DFT (r2SCAN) gives intermetallic IrPd in I4_1/amd, No. 141 (cell parameters taken from IrNi) a N(E) within ~0.2 eV of EF of 0.827 states/eV per atom, a mean Fermi speed of 5.165 10⁵ m/s, a shear modulus (VRH average) of 221.0 GPa, a polycrystalline Young's modulus (Hill) of 588.8 GPa, a stiffness matrix element C11 of 787.9 GPa and a stiffness matrix element C12 of 531.6 GPa.
DFT-PBEsol predicts that intermetallic PtCo3Ni in R3m, No. 160 (uniaxial strain ε = -1.5% along [010]) has a magnetic moment per atom of 1.22 μB/atom.
DFT (r2SCAN) predicts that intermetallic TiAg4Cu5 in P3m1, No. 156 has a calculated energy gap of 0.00 eV.
DFT-PBEsol predicts that ZrWTi2Si4 in Pmmm has a V/N of 15.0 Å³ per atom.